DFT results

formula  system  method  remark  stable charge with the Fermi level at the VBM of 4H-SiC [e]  stable charge with the Fermi level at the CBM of 4H-SiC [e]
a Si vacancy near the interface of nitrided SiO2 on the polar faces of 4H-SiC  1.3 Å into the 4H-SiC from interface 2, the C face, (000-1), of 4H-SiC against nitrided SiO2, at a site bonded to 2 C + 2 N  DFT-HSE06  one site in one model; shallow levels aren't counted; the defect moves or rebonds away from this site; includes a wider rearrangement of the stack  2  -2